[r²SCAN on HSE06 geometries] zinc blende GaAs (space group F-43m, No. 216), complex of a missing gallium atom and arsenic-site tellurium, charge 0, spin 1, about C3v symmetry, nucleus: As with 3 Ga at 2.44 to 2.46 Å, with the most spin, mean of 3 alike (remark: the ground state is unsure; probably depends on the cell's size; rough, as it's sensitive to the k-mesh): ⁷⁵As nuclear quadrupole coupling constant = 32.7 MHz